First-principles data

tetragonal (P42/nmc) HfO2 with Er on 6.25% of the cation sites and compensating vacancies on 1.56% of the O sites (stress-free, one quasi-random Hf30Er2O63 cell) was studied in DFT-LDA (remark: the same calculation in r2SCAN+rVV10 missed its lab check; linear only in small fields; functionals disagree widely), where its mean static permittivity (at fixed strain) equals 42.3, its lowest principal static permittivity (at fixed strain) equals 21.4, its middle principal static permittivity (at fixed strain) equals 49.8 and its highest principal static permittivity (at fixed strain) equals 55.8.

Within DFT (PBEsol), tetragonal (P42/nmc) HfO2 with Pr on 12.5% of the cation sites and compensating vacancies on 3.12% of the O sites (stress-free, one quasi-random Hf28Pr4O62 cell) (remark: the same calculation in r2SCAN+rVV10 missed its lab check; the tetragonal cell is distorted, and is tetragonal only on average; the cell is held, and may deform if free) is found to have a mean static permittivity (at fixed strain) of 39.8, a lowest principal static permittivity (at fixed strain) of 25.8, a middle principal static permittivity (at fixed strain) of 43.2 and a highest principal static permittivity (at fixed strain) of 50.5.

Within r2SCAN+rVV10, ZrO2 (polar orthorhombic Pca2₁) doped with Ga on 12.5% of the cation sublattice and charge-balanced by vacancies on 3.12% of O sites ((001) film, ε_xx = ε_yy = 0%, single SQS cell (Zr28Ga4O62)) (remark: not checked against measurements; the polar phase is strongly distorted; linear only in small fields) is found to have a mean static permittivity (at fixed strain) of 33.7, a static permittivity normal to the film (at fixed strain) of 49.5, a static permittivity along the long axis a (at fixed strain) of 20.4, a static permittivity along b (at fixed strain) of 31.1 and a static permittivity along the polar axis c (at fixed strain) of 49.5.

Ce-doped tetragonal HfO2 (P42/nmc) with 6.25% of the cation sites substituted (epitaxial constraint: polar phase (001), biaxial strain 0%, orientation of lowest energy for this phase, 1 SQS, Hf30Ce2O64) was studied in r2SCAN meta-GGA (remark: the same calculation in r2SCAN+rVV10 missed its lab check; the tetragonal cell is distorted, and is tetragonal only on average; functionals disagree widely), where its mean static permittivity (at fixed strain) equals 28.2, its static permittivity normal to the film (at fixed strain, with its fourfold axis in the film's plane) equals 35.2, its lowest principal static permittivity (at fixed strain) equals 18.1, its middle principal static permittivity (at fixed strain) equals 31.0 and its highest principal static permittivity (at fixed strain) equals 35.3.

monoclinic ZrO2 (P21/c) (in-plane lattice fixed to the polar phase's (111) plane at +1% biaxial strain, most stable orientation of this phase) was studied in r2SCAN+rVV10 (remark: not checked against measurements), where its mean static permittivity (at fixed strain) equals 21.3, its static permittivity normal to the film (at fixed strain, with its long axis at about 55° to the film's normal, its twofold axis at about 55° to the film's normal and the normal within its obtuse angle) equals 22.5, its mean optical permittivity equals 5.07, its lowest principal static permittivity (at fixed strain) equals 18.9, its middle principal static permittivity (at fixed strain) equals 21.8 and its highest principal static permittivity (at fixed strain) equals 23.2.

ZrO2 (polar orthorhombic Pca2₁) doped with Gd on 6.25% of the cation sublattice and charge-balanced by vacancies on 1.56% of O sites (0 GPa, Zr30Gd2O63 quasirandom supercell, single configuration) was studied in DFT-LDA, where its mean static permittivity (at fixed strain) equals 27.6, its static permittivity along the long axis a (at fixed strain) equals 21.3, its static permittivity along b (at fixed strain) equals 27.0 and its static permittivity along the polar axis c (at fixed strain) equals 34.6.

the polar o-phase of ZrO2 (space group Pca2_1) doped with Mo at 12.5% of cation sites and charge-balanced by vacancies on 6.25% of cation sites (0 GPa, Zr26Mo4O64 quasirandom supercell, single configuration) was studied in r2SCAN meta-GGA, where its mean static permittivity (at fixed strain) equals 30.0, its static permittivity along the long axis a (at fixed strain) equals 23.0, its static permittivity along b (at fixed strain) equals 31.8 and its static permittivity along the polar axis c (at fixed strain) equals 35.3.

Ge- and Ti-codoped o-Hf0.5Zr0.5O2 (Pca2₁), Ge at 3.12% and Ti at 3.12% of the cation sublattice (0 GPa, Hf15Zr15GeTiO64 quasirandom supercell, single configuration) was studied in r2SCAN+rVV10, where its mean static permittivity (at fixed strain) equals 25.0, its static permittivity along the long axis a (at fixed strain) equals 20.7, its static permittivity along b (at fixed strain) equals 27.4 and its static permittivity along the polar axis c (at fixed strain) equals 27.0.